tetragonal Sr2ZnGa7 (P-4m2)
functional: r²SCAN
lightness in the CIE L*a*b* color space: 81
a*: 2
CIELAB b* (+ yellow, − blue): -2
metric chroma C*_ab: 3

monoclinic SrPd2Sn2 (P21/m)
functional: r²SCAN
lightness in the CIE L*a*b* color space: 85
a*: -3
CIELAB b* (+ yellow, − blue): 18
metric chroma C*_ab: 18

ScMg2 (I4/mmm)
functional: r²SCAN
lightness in the CIE L*a*b* color space: 77
a*: 5
CIELAB b* (+ yellow, − blue): -3
metric chroma C*_ab: 6

orthorhombic ScSe2S (Cmcm)
functional: r2SCAN+rVV10
lightness in the CIE L*a*b* color space: 79
a*: 12
CIELAB b* (+ yellow, − blue): 9
metric chroma C*_ab: 15